Calculated properties

formula  symmetry  method  energy of mixing from HgTe and CdTe in the P63mc structure [meV/atom]
HgCd2Te3  Cmc2_1  r2SCAN meta-GGA  3.850